DFT results

| Formula | Space group | System | Method | Density of states within about 0.4 eV of the Fermi level [states/eV per atom] |
|---|---|---|---|---|
| Ge₁₀Si₅C | P1 | neutral V_Ge (site 10 of 10), 32-atom cell | rev-vdW-DF2 | 0.106 |